At the rVV10 level, C4H8N12O6 [P21/c] shows an electron effective mass m* of 3.32 m_e.
At the PBE0-1/3 level, C6H20Cl2N2O10 [#15] (under 3 GPa) shows a computed E_g of 9.68 eV.
At the optB88-vdW level, LaInS3 [Cmc21] (remark: doubtful: it includes the strain energy of another functional's geometry) shows an E_form of -1.50 eV per atom.
According to r2SCAN+D3(BJ)-ATM, K2AgAuSe2 [#187] has an E_form of -0.80 eV per atom.
At the GGA-PBEsol level, ordered Cd0.375Mg0.625Te [#160] shows a computed minimum direct band gap of 1.283 eV.
At the MS1 level, Mo3V [Cmcm] shows a near-Fermi-level density of states (DOS, window half-width ≈ 0.2 eV) of 0.527 states/eV per atom.
According to r2SCAN meta-GGA, PdTlSe [#12] has an E_form of -0.40 eV per atom.
At the r2SCAN meta-GGA level, Ag2MgSiS4 [#31] (at the lattice parameters of Ag2CdSiS4) shows an electron effective mass m* of 0.25 m_e.
According to r2SCAN meta-GGA, ZrTi7N4 [Amm2] (+1.6% uniaxial strain along [100]) has a near-Fermi-level density of states (DOS, window half-width ≈ 0.4 eV) of 0.486 states/eV per atom, a strain-induced change in total energy of 3.794 meV per atom and a uniaxial stress σ (positive in tension) of 5.950 GPa.
At the DFT-LDA level, C6H6O7 [#19] (under 1.5 GPa) (remark: doubtful) shows an electron effective mass m* of 5.33 m_e.
According to AK13, Mg3Al2S5Se [#146] has an electron effective mass m* of 1.37 m_e.
At the r2SCAN meta-GGA level, orthorhombic Bi2Se3 (uniaxial strain ε = -0.75% along [010]) shows a harmonic mean of the directional hole effective masses of 0.571 m_e, a strain-induced change in total energy of 0.322 meV per atom and a uniaxial stress σ (positive in tension) of -0.471 GPa. When unstrained Bi2Se3 (R-3m) is measured, the hole mass is 0.12 m_e.
According to r2SCAN+rVV10, Ta4ReTe10 [#8] (biaxially strained by -1% in the (001) plane) has a unit-cell parameter a of 20.04 Å, a lattice parameter b of 3.617 Å, a lattice parameter c of 11.05 Å, a ρ_calc of 9.126 g/cc, an average nearest-neighbor distance ⟨d_NN⟩ of 2.748 Å and a smallest first-neighbour distance of rhenium of 2.696 Å.
At the BEEF-vdW level, Li2CdSiS2Se2 [#6] shows a harmonic mean of the directional hole effective masses of 0.809 m_e, a median of the optical transition energies of 5.942 eV and an energy relative to the ordered Fmm2 structure of 1.319 meV per atom.
At the DFT-LDA level, Na2PdO3 [C2/m] shows a computed minimum direct band gap of 1.248 eV.
According to PET-OMat-S (machine-learned potential), MnCoN2 [I-42d] has an elastic constant C11 of 286.5 GPa, an elastic constant C12 of 222.4 GPa, an elastic constant C13 of 222.4 GPa, an elastic constant C33 of 291.0 GPa and an elastic constant C44 of -6.86 GPa.
At the r2SCAN meta-GGA level, Cu2MnSbS4 [#42] (up-up-down magnetic order) (remark: doubtful) shows an energy difference ΔE with respect to the FM-initialised solution of 72.47 meV per Mn atom.
According to HSE06 hybrid DFT, ordered Cd0.5Hg0.25Zn0.25Se0.25Te0.75 [#25] has a computed minimum direct band gap of 1.038 eV.
According to GGA-PBEsol, InGaAlSb3 [#8] (uniaxial strain ε = +3% along [001]) has a strain-induced change in total energy of 4.332 meV per atom and a uniaxial stress σ (positive in tension) of 1.556 GPa.
At the r2SCAN meta-GGA level, LiSeAsS [#8] (biaxially strained by -0.5% in the (100) plane) (remark: doubtful) shows a harmonic mean of the directional hole effective masses of 0.098 m_e.
At the GGA-PBEsol level, MgTiPd2 [#65] shows a mean atomic volume of 15.5 Å3/atom.
At the PET-OMat-S (machine-learned potential) level, FeCo3B4 [#6] (remark: without LO-TO splitting) shows a maximum zone-center phonon frequency (no LO-TO splitting) of 704 cm-1.
At the GGA-PBEsol level, OsTlBr6 [#166] (uniaxial strain ε = +0.75% along [11-20]) shows a highest spin magnetic moment among all atomic sites of 1.608 Bohr magnetons, a strain-induced change in total energy of -0.001 meV per atom and a uniaxial stress σ (positive in tension) of 0.022 GPa.
At the r2SCAN meta-GGA level, SrPbHf2O6 [#123] (remark: doubtful) shows an electron effective mass m* of 0.82 m_e.